rev-vdW-DF2 predicts that CH2CHCHO adsorbed on Ru(0001) has a d_min(C–Ru), adsorbate C to surface Ru of 2.15 Å, a d_min(O–Ru), adsorbate O to surface Ru of 2.05 Å, a longest intra-adsorbate C-H bond length of 1.13 Å, a longest C-C bond length in the adsorbate of 1.46 Å and an intramolecular C–O bond length of the adsorbed species of 1.31 Å.